Zr₃₆CrGe₁₇N₁₈ (space group P-6m2) by r2SCAN (remark: the magnetic order is undecided) => net moment 0.06 μB per atom
Zn₂Mn₃O₈ (space group P4₃32) by r2SCAN (remark: the magnetic order is undecided) => net moment 0.00 μB per atom
Tl₂PbZrSe₄ (space group C2/c) by r²SCAN+rVV10 => net moment 0.00 μB per atom
Pt3TlAs (space group P4/nmm) by r²SCAN+rVV10 => net moment 0.00 μB per atom